Relaxed structures from a DFT study of the reaction H2O* + Cl* → HCl* + OH* on Mo(321) precovered with 7.2 Cl per nm²

They can include metastable forms and reference structures, such as a clean host or a free molecule. Learned potentials proposed many of the starting structures, and made any amorphous part.

A slab (Cl8Mo66), relaxed in rev-vdW-DF2 with the first 30 atoms held:
74
Lattice="9.9571 0 0 -1.9914 11.1768 0 0 0 25" pbc="T T F"
Mo 0 0 6
Mo 7.966 1.863 6
Mo 5.974 3.726 6
Mo 3.983 5.588 6
Mo 1.991 7.451 6
Mo 0 9.314 6
Mo 2.987 0.532 6.841
Mo 0.996 2.395 6.841
Mo 8.961 4.258 6.841
Mo 6.97 6.121 6.841
Mo 4.978 7.983 6.841
Mo 2.987 9.846 6.841
Mo 5.974 1.065 7.683
Mo 3.983 2.927 7.683
Mo 1.991 4.79 7.683
Mo 0 6.653 7.683
Mo 7.966 8.516 7.683
Mo 5.974 10.379 7.683
Mo 8.961 1.597 8.525
Mo 6.97 3.46 8.525
Mo 4.978 5.322 8.525
Mo 2.987 7.185 8.525
Mo 0.996 9.048 8.525
Mo -0.996 10.911 8.525
Mo 3.983 0.266 9.366
Mo 1.991 2.129 9.366
Mo 0 3.992 9.366
Mo 7.966 5.854 9.366
Mo 5.974 7.717 9.366
Mo 3.983 9.58 9.366
Mo 6.98 0.807 10.232
Mo 5.003 2.661 10.207
Mo 3.002 4.538 10.232
Mo 1.018 6.388 10.21
Mo -0.979 8.263 10.213
Mo 6.994 10.123 10.204
Mo 0.047 1.309 11.063
Mo 8.003 3.171 11.079
Mo 6.012 5.025 11.066
Mo 4.015 6.902 11.074
Mo 2.038 8.756 11.062
Mo 0.04 10.634 11.072
Mo 6.987 7.456 11.797
Mo 4.995 0.017 11.87
Mo 3.002 1.864 11.896
Mo 1.01 3.748 11.872
Mo -0.986 5.582 11.899
Mo 4.996 9.302 11.905
Mo 7.972 0.451 12.716
Mo 3.998 4.177 12.707
Mo -0.008 7.909 12.704
Mo 5.962 2.307 12.831
Mo 1.963 6.055 12.826
Mo 7.972 9.782 12.781
Mo 0.997 1.214 13.511
Mo 8.967 2.9 13.471
Mo 6.961 4.943 13.495
Mo 4.987 6.622 13.489
Mo 2.969 8.668 13.505
Mo 1.009 10.342 13.469
Mo 6.031 8.923 14.249
Mo 4.001 1.575 14.345
Mo 7.929 7.189 14.308
Mo 1.903 3.422 14.359
Mo -0.021 5.303 14.369
Mo 3.935 10.85 14.405
Cl 7.058 3.094 15.118
Cl 3.061 6.828 15.135
Cl -0.905 10.542 15.125
Cl 3.732 3.378 16.002
Cl 5.527 10.132 16.235
Cl -0.731 6.891 16.268
Cl 4.627 0.323 16.377
Cl 0.587 3.955 16.358
